DFT results

| compound | method | remark | result |
|---|---|---|---|
| Pd substituting for one Mo atom at a depth of 2.4 Å in Si-terminated hexagonal MoSi2(10-11) | rev-vdW-DF2 | this method missed its lab check on pure metals | formation energy of substitutional Pd on the Mo site (referenced to the elemental solids) 0.68 eV; segregation energy ΔE_seg referenced to a like site 4.6 Å beneath the surface (negative values favour this site) -0.66 eV |
| substitutional Zn at the Ni site 1.4 Å below the Al-terminated NiAl(100) surface | rev-vdW-DF2 | this method missed its lab check on pure metals; the clean slab may be magnetic | formation energy of substitutional Zn on the Ni site, referenced to solid Zn and ferromagnetic solid Ni 1.52 eV |